Simulation summary

Compound, Case, Functional, Remark, Result
O2 adsorbed on Ir(211) precovered with 1.6 hfac per nm², "1.82 nm² cell, hfac: hexafluoroacetylacetonate", r2SCAN+rVV10//rev-vdW-DF2, the same calculation in rev-vdW-DF2 missed its lab check on clean surfaces, chemisorption or physisorption energy (negative if bound) -2.77 eV
CH3CH(CH3)OH on CO-precovered Ru(0001) (9.8 CO/nm²), cell cross-section 1.02 nm^2, RPBE//rev-vdW-DF2, the same calculation in rev-vdW-DF2 missed its lab check on clean surfaces, chemisorption or physisorption energy (negative if bound) 0.50 eV; ΔE_ads relative to the clean surface (positive = weaker adsorption) 0.52 eV